Simulation summary

Within r²SCAN+U, NiPdPt2O6 (Pbam, no. 55) is found to have a largest atomic moment of 1.73 μB, a magnetisation of 0.00 T and a lead of parallel spins over the best other order of -3.5 meV per magnetic atom. RbKGe2Cl6 (P21) was studied in r²SCAN+rVV10, where its energy of formation equals -1.55 eV/atom.